Computed values

DFT-r2SCAN gives YMg<sub>2</sub>Ni<sub>9</sub> [No. 166] an electric field gradient (EFG) V<sub>zz</sub> at yttrium nuclei of 5.92 ×10²¹ V/m², an EFG asymmetry (Y) of 0.00, an electric field gradient (EFG) V<sub>zz</sub> at magnesium nuclei of 0.08 ×10²¹ V/m², an EFG asymmetry (Mg) of 0.00, a Mg NQCC (absolute value) of 0.379 MHz and a highest nuclear quadrupole resonance frequency of magnesium of 0.114 MHz.
DFT-r2SCAN predicts that Zn<sub>3</sub>Se<sub>2</sub>S [No. 9] has an electric field gradient (EFG) V<sub>zz</sub> at sulfur nuclei of 0.53 ×10²¹ V/m², an EFG asymmetry (S) of 0.25, a S NQCC (absolute value) of 0.888 MHz and a highest nuclear quadrupole resonance frequency of sulfur of 0.448 MHz.
DFT-r2SCAN gives La<sub>3</sub>Cu<sub>2</sub>Si<sub>3</sub> [No. 63] an electric field gradient (EFG) V<sub>zz</sub> at copper nuclei of 7.39 ×10²¹ V/m², an EFG asymmetry (Cu) of 0.13, a Cu NQCC (absolute value) of 39.3 MHz and a highest nuclear quadrupole resonance frequency of copper of 19.7 MHz.
DFT-r2SCAN gives CuCrSnSe<sub>4</sub> [No. 74] an electric field gradient (EFG) V<sub>zz</sub> at copper nuclei of 0.22 ×10²¹ V/m², an EFG asymmetry (Cu) of 0.44, a Cu NQCC (absolute value) of 1.16 MHz, a highest nuclear quadrupole resonance frequency of copper of 0.599 MHz, an electric field gradient (EFG) V<sub>zz</sub> at chromium nuclei of 0.47 ×10²¹ V/m² and an EFG asymmetry (Cr) of 0.28.
DFT-r2SCAN predicts that FePd<sub>5</sub>Se [No. 123] has an electric field gradient (EFG) V<sub>zz</sub> at iron nuclei of 3.72 ×10²¹ V/m², an EFG asymmetry (Fe) of 0.00, an electric field gradient (EFG) V<sub>zz</sub> at selenium nuclei of 3.42 ×10²¹ V/m² and an EFG asymmetry (Se) of 0.00.
r2SCAN+rVV10 gives C<sub>12</sub>H<sub>18</sub>BBrN<sub>3</sub>P [No. 2] an electric field gradient (EFG) V<sub>zz</sub> at boron nuclei of 0.95 ×10²¹ V/m², an EFG asymmetry (B) of 0.15, a B NQCC (absolute value) of 0.929 MHz, a highest nuclear quadrupole resonance frequency of boron of 0.466 MHz, an electric field gradient (EFG) V<sub>zz</sub> at phosphorus nuclei of -8.25 ×10²¹ V/m² and an EFG asymmetry (P) of 0.46.
DFT-r2SCAN gives Sc<sub>3</sub>NiAl<sub>2</sub>C [No. 227] an electric field gradient (EFG) V<sub>zz</sub> at carbon nuclei of 0.71 ×10²¹ V/m² and an EFG asymmetry (C) of 0.00.
r2SCAN+rVV10 predicts that ordered Mg<sub>0.5</sub>Hg<sub>0.5</sub>Se [No. 11] has an electric field gradient (EFG) V<sub>zz</sub> at magnesium nuclei of -0.89 ×10²¹ V/m², an EFG asymmetry (Mg) of 0.46, a Mg NQCC (absolute value) of 4.28 MHz and a highest nuclear quadrupole resonance frequency of magnesium of 1.24 MHz.
DFT-r2SCAN predicts that La<sub>3</sub>NiPd [No. 12] has an electric field gradient (EFG) V<sub>zz</sub> at nickel nuclei of -6.63 ×10²¹ V/m², an EFG asymmetry (Ni) of 0.96, a Ni NQCC (absolute value) of 26.0 MHz, a highest nuclear quadrupole resonance frequency of nickel of 14.8 MHz, an electric field gradient (EFG) V<sub>zz</sub> at palladium nuclei of -10.1 ×10²¹ V/m² and an EFG asymmetry (Pd) of 0.28.
DFT-r2SCAN gives RbCu<sub>3</sub>S<sub>2</sub> [No. 12] an electric field gradient (EFG) V<sub>zz</sub> at rubidium nuclei of -4.85 ×10²¹ V/m², an EFG asymmetry (Rb) of 0.02, a Rb NQCC (absolute value) of 15.7 MHz and a highest nuclear quadrupole resonance frequency of rubidium of 7.83 MHz.
DFT-r2SCAN gives ordered Hf<sub>0.5</sub>Ti<sub>2.5</sub>Fe<sub>2</sub> [No. 123] an electric field gradient (EFG) V<sub>zz</sub> at hafnium nuclei of 0.66 ×10²¹ V/m², an EFG asymmetry (Hf) of 0.00, a Hf NQCC (absolute value) of 53.4 MHz and a highest nuclear quadrupole resonance frequency of hafnium of 11.4 MHz.
DFT-r2SCAN gives La<sub>2</sub>AuAl<sub>3</sub> [No. 194] an electric field gradient (EFG) V<sub>zz</sub> at lanthanum nuclei of 17.8 ×10²¹ V/m², an EFG asymmetry (La) of 0.00, a La NQCC (absolute value) of 88.8 MHz, a highest nuclear quadrupole resonance frequency of lanthanum of 19.0 MHz, an electric field gradient (EFG) V<sub>zz</sub> at aluminum nuclei of 1.56 ×10²¹ V/m² and an EFG asymmetry (Al) of 0.23.